{"formula": "gas-phase reaction Cu(hfac)(N2) → Cu(hfac) + N2", "case": "hfac: hexafluoroacetylacetonato", "xc": "PBE0-D3(BJ)", "length of the Cu-N bond to the dissociating ligand before dissociation [angstrom]": 1.807, "total Mayer-Wiberg bond order to the leaving ligand": 0.44, "relaxed force constant of the bond that breaks [N/m]": 188, "net Bader charge on the leaving group in the reactant [e]": -0.09, "electronic dissociation energy to unrelaxed fragments [kJ/mol]": 102}